First-principles data

rev-vdW-DF2 gives Ru(acac)2(CO)2 adsorbed on Ru(10-15) precovered with 4.1 CH3 per nm² (1.69 nm² cell, acac: acetylacetonate) a q_Bader(ads) of -1.41 e, an adsorption-induced work function shift Δφ of -0.27 eV and a highest-frequency harmonic mode of the adsorbate of 3111 cm-1.